Calculations on diffusion of the pair of substitutional Cu and a vacancy on Ta sites along the (10-12) twin boundary in WC-type TaN with r2SCAN meta-GGA (remark: not checked against measurements; the defect probably lies lower away from the boundary; not relaxed in its magnetic state) yield an E_segr vs the same defect in bulk TaN (<0 = bound) of -1.40 eV.